[DFT (LDA)] Ti2Se3 (P21/m, #11): near-Fermi-level density of states (DOS, window half-width ≈ 0.2 eV) = 0.584 states/eV per atom
[DFT (PBEsol)] (101)-oriented Ag9Cu surface (P4/m, #83), 13.5 Å slab (remark: doubtful: the k-mesh, or the interpolation on it, may be too coarse): near-Fermi-level density of states (DOS, window half-width ≈ 0.2 eV) = 0.289 states/eV per atom
[AM05] HfNb2Sb (Cmcm, #63): near-Fermi-level density of states (DOS, window half-width ≈ 0.2 eV) = 0.708 states/eV per atom
[HISS] (0001)-oriented Ba3RuN3 surface (P63/m, #176), 5.5 Å slab: near-Fermi-level density of states (DOS, window half-width ≈ 0.2 eV) = 1.105 states/eV per atom
[DFT (r2SCAN)] (10-10)-oriented WB4 surface (P63/mmc, #194), 10.2 Å slab: near-Fermi-level density of states (DOS, window half-width ≈ 0.2 eV) = 0.223 states/eV per atom
[HSE12s] (10-10)-oriented Al5Si surface (P-62m, #189), 12.7 Å slab (remark: doubtful): near-Fermi-level density of states (DOS, window half-width ≈ 0.2 eV) = 0.374 states/eV per atom
[MGGAC] Co5Pd2 (C2/m, #12): near-Fermi-level density of states (DOS, window half-width ≈ 0.2 eV) = 0.741 states/eV per atom, near-E_F spin polarization = -63.29 %, maximum spin magnetic moment on a single atom = 2.063 μ_B
[hybrid DFT (HSE06)] (11-20)-oriented BaMgAgGa surface (R3m, #160), 7.0 Å slab: near-Fermi-level density of states (DOS, window half-width ≈ 0.2 eV) = 0.615 states/eV per atom
[DFT (r2SCAN)] (100)-oriented FeNi4Al surface (C2/m, #12), 15.2 Å slab: near-Fermi-level density of states (DOS, window half-width ≈ 0.2 eV) = 0.717 states/eV per atom, near-E_F spin polarization = -45.96 %, maximum spin magnetic moment on a single atom = 3.009 μ_B
[HISS] BaNi3 (R-3m, #166): near-Fermi-level density of states (DOS, window half-width ≈ 0.2 eV) = 0.513 states/eV per atom, average band velocity magnitude at E_F = 5.010 10⁵ m/s
[TM] (010)-oriented SrPtIn surface (Pnma, #62), 4.5 Å slab (remark: doubtful): near-Fermi-level density of states (DOS, window half-width ≈ 0.2 eV) = 0.410 states/eV per atom
[BEEF-vdW] (010)-oriented MgHf5N6 surface (C2/m, #12), 4.7 Å slab: near-Fermi-level density of states (DOS, window half-width ≈ 0.2 eV) = 0.691 states/eV per atom
[hybrid DFT (HSE06)] CoPt3 (I4/mmm), (100) surface, 5.7 Å film: near-Fermi-level density of states (DOS, window half-width ≈ 0.2 eV) = 0.434 states/eV per atom, maximum spin magnetic moment on a single atom = 2.663 μ_B
[DFT (LDA)] (010)-oriented V2CuGa surface (P21/m, #11), 4.7 Å slab: near-Fermi-level density of states (DOS, window half-width ≈ 0.2 eV) = 0.806 states/eV per atom
[DFT (LDA)] (0001)-oriented MgNi3 surface (P63/mmc, #194), 8.2 Å slab: near-Fermi-level density of states (DOS, window half-width ≈ 0.2 eV) = 1.256 states/eV per atom, near-E_F spin polarization = -49.93 %, maximum spin magnetic moment on a single atom = 0.453 μ_B, magnetocrystalline anisotropy energy (MAE, easy axis positive) = -0.025 meV per atom, areal magnetocrystalline anisotropy energy density of the film (easy axis positive) = -0.291 mJ/m², μ_orb of the most magnetic element = 0.035 μ_B
[DFT (PBEsol)] (100)-oriented ZrCoSi surface (P4/nmm, #129), 5.6 Å slab: near-Fermi-level density of states (DOS, window half-width ≈ 0.2 eV) = 1.065 states/eV per atom
[DFT (r2SCAN)] Nb2Rh3Zn (P4/mmm, #123): near-Fermi-level density of states (DOS, window half-width ≈ 0.2 eV) = 0.769 states/eV per atom
[DFT (r2SCAN)] ZrNiAuAl (P-3m1), (10-10) surface, 3.7 Å film: near-Fermi-level density of states (DOS, window half-width ≈ 0.2 eV) = 0.700 states/eV per atom
[DFT (LDA)] YZr2N3 (I4/mmm): near-Fermi-level density of states (DOS, window half-width ≈ 0.2 eV) = 0.270 states/eV per atom
[DFT (PBEsol)] PtGaGe (F-43m), (110) surface, 6.3 Å film (remark: doubtful): near-Fermi-level density of states (DOS, window half-width ≈ 0.2 eV) = 0.347 states/eV per atom
[DFT (r2SCAN)] (110)-oriented Ti2TaMn3 surface (P4/mmm, #123), 6.3 Å slab (remark: doubtful): near-Fermi-level density of states (DOS, window half-width ≈ 0.2 eV) = 0.922 states/eV per atom, near-E_F spin polarization = -34.86 %, maximum spin magnetic moment on a single atom = 3.147 μ_B
[DFT (LDA)] Mg3PdIn (C2/m, #12): near-Fermi-level density of states (DOS, window half-width ≈ 0.2 eV) = 0.291 states/eV per atom
[HSE06+D3(BJ)] Hf2Zr2S5Te3 (Pm, #6), atomically thin sheet, 2L: near-Fermi-level density of states (DOS, window half-width ≈ 0.2 eV) = 0.082 states/eV per atom
[DFT (r2SCAN)] Ti3GaC (C2/m): near-Fermi-level density of states (DOS, window half-width ≈ 0.2 eV) = 0.686 states/eV per atom
[DFT (PBEsol)] Ba2Sr6Au (Fm-3m) (remark: doubtful): near-Fermi-level density of states (DOS, window half-width ≈ 0.2 eV) = 1.217 states/eV per atom
[hybrid DFT (HSE06)] MgAg3, film with its surfaces parallel to the (0001) planes, t ≈ 7 Å, outermost Ag atoms replaced with Cu (remark: doubtful): near-Fermi-level density of states (DOS, window half-width ≈ 0.2 eV) = 0.547 states/eV per atom
[DFT (r2SCAN)] (110)-oriented UAs surface (Pm-3m, #221), 14.6 Å slab: near-Fermi-level density of states (DOS, window half-width ≈ 0.2 eV) = 0.777 states/eV per atom, near-E_F spin polarization = 81.87 %, maximum spin magnetic moment on a single atom = 2.809 μ_B
[DFT (r2SCAN)] (11-20)-oriented Co3AgCu2 surface (P3m1, #156), 7.7 Å slab: near-Fermi-level density of states (DOS, window half-width ≈ 0.2 eV) = 0.544 states/eV per atom, near-E_F spin polarization = -40.82 %, maximum spin magnetic moment on a single atom = 2.110 μ_B
[DFT (PBEsol)] (110)-oriented Co4Ga3Ge surface (P4/mmm, #123), 6.0 Å slab: near-Fermi-level density of states (DOS, window half-width ≈ 0.2 eV) = 0.676 states/eV per atom, near-E_F spin polarization = -8.82 %, maximum spin magnetic moment on a single atom = 0.251 μ_B
[r2SCAN+D3(BJ)-ATM] TiMo3Ga2C2 (P3m1, #156): near-Fermi-level density of states (DOS, window half-width ≈ 0.2 eV) = 0.421 states/eV per atom
[DFT (PBEsol)] (11-20)-oriented CoCuAl3 surface (R3m, #160), 4.1 Å slab: near-Fermi-level density of states (DOS, window half-width ≈ 0.2 eV) = 0.704 states/eV per atom, near-E_F spin polarization = -49.34 %, maximum spin magnetic moment on a single atom = 1.603 μ_B
[HSE12s] (11-20)-oriented TiTaW surface (P3m1, #156), 6.8 Å slab: near-Fermi-level density of states (DOS, window half-width ≈ 0.2 eV) = 0.986 states/eV per atom